Computed values

## SrCaZnSi3 (Fmmm)
r²SCAN results
plasma frequency: 3.38 eV
rms Fermi velocity: 5.10 ×10⁵ m/s
resistivity times mean free path: 23.3 ×10⁻¹⁶ Ω m²
lowest plasma frequency: 2.25 eV
highest plasma frequency: 3.87 eV
resistivity times mean free path along best axis: 18.8 ×10⁻¹⁶ Ω m²

## Y6Pt5Ag (Immm)
r²SCAN results
plasma frequency: 5.29 eV
rms Fermi velocity: 6.37 ×10⁵ m/s
resistivity times mean free path: 11.8 ×10⁻¹⁶ Ω m²
lowest plasma frequency: 4.87 eV
highest plasma frequency: 5.60 eV
resistivity times mean free path along best axis: 10.7 ×10⁻¹⁶ Ω m²

## IrInSn (F-43m)
r²SCAN results
plasma frequency: 7.07 eV
rms Fermi velocity: 9.06 ×10⁵ m/s
resistivity times mean free path: 9.22 ×10⁻¹⁶ Ω m²

## Ba2MgAg4Ga3 (P-4m2)
r²SCAN results
plasma frequency: 3.98 eV
rms Fermi velocity: 4.54 ×10⁵ m/s
resistivity times mean free path: 15.4 ×10⁻¹⁶ Ω m²
lowest plasma frequency: 3.27 eV
highest plasma frequency: 4.29 eV
resistivity times mean free path along best axis: 12.9 ×10⁻¹⁶ Ω m²

## BaIr2Zn (R3m)
r²SCAN results
plasma frequency: 4.15 eV
rms Fermi velocity: 5.28 ×10⁵ m/s
resistivity times mean free path: 18.2 ×10⁻¹⁶ Ω m²
lowest plasma frequency: 1.71 eV
highest plasma frequency: 4.94 eV
resistivity times mean free path along best axis: 12.8 ×10⁻¹⁶ Ω m²

## Y6BiP3S2 (C2/m)
r²SCAN results
plasma frequency: 3.86 eV
rms Fermi velocity: 7.02 ×10⁵ m/s
resistivity times mean free path: 23.7 ×10⁻¹⁶ Ω m²
lowest plasma frequency: 3.57 eV
highest plasma frequency: 4.05 eV
resistivity times mean free path along best axis: 21.3 ×10⁻¹⁶ Ω m²

## WC-type chromium monocarbide
r²SCAN results
plasma frequency: 3.87 eV
rms Fermi velocity: 3.94 ×10⁵ m/s
resistivity times mean free path: 13.7 ×10⁻¹⁶ Ω m²
lowest plasma frequency: 3.64 eV
highest plasma frequency: 4.30 eV
resistivity times mean free path along best axis: 11.2 ×10⁻¹⁶ Ω m²

## IrO(PO4) (C2/c)
r²SCAN results
plasma frequency: 2.78 eV
rms Fermi velocity: 3.98 ×10⁵ m/s
resistivity times mean free path: 27.5 ×10⁻¹⁶ Ω m²
lowest plasma frequency: 1.23 eV
highest plasma frequency: 4.43 eV
resistivity times mean free path along best axis: 12.2 ×10⁻¹⁶ Ω m²

## ZrV2Ni4As4 (Pm)
r²SCAN results
plasma frequency: 1.16 eV
rms Fermi velocity: 1.45 ×10⁵ m/s
resistivity times mean free path: 58.5 ×10⁻¹⁶ Ω m²
lowest plasma frequency: 0.57 eV
highest plasma frequency: 1.48 eV
resistivity times mean free path along best axis: 38.4 ×10⁻¹⁶ Ω m²

## Pd8AlSb2 (Immm)
r²SCAN results
plasma frequency: 4.52 eV
rms Fermi velocity: 6.54 ×10⁵ m/s
resistivity times mean free path: 16.5 ×10⁻¹⁶ Ω m²
lowest plasma frequency: 3.84 eV
highest plasma frequency: 5.14 eV
resistivity times mean free path along best axis: 13.1 ×10⁻¹⁶ Ω m²

## RhPt2Zn (Cmmm)
r²SCAN results
plasma frequency: 7.10 eV
rms Fermi velocity: 6.33 ×10⁵ m/s
resistivity times mean free path: 6.45 ×10⁻¹⁶ Ω m²
lowest plasma frequency: 6.27 eV
highest plasma frequency: 8.17 eV
resistivity times mean free path along best axis: 4.97 ×10⁻¹⁶ Ω m²

## SrPd2InGa2 (P-3m1)
r²SCAN results
plasma frequency: 5.56 eV
rms Fermi velocity: 9.33 ×10⁵ m/s
resistivity times mean free path: 15.5 ×10⁻¹⁶ Ω m²
lowest plasma frequency: 1.97 eV
highest plasma frequency: 6.66 eV
resistivity times mean free path along best axis: 11.1 ×10⁻¹⁶ Ω m²